Simulation summary

Within r2SCAN, Sr₂IrZn₃Ga₄ (space group P4̄m2) is found to have a ΔEf of -0.4 eV per atom.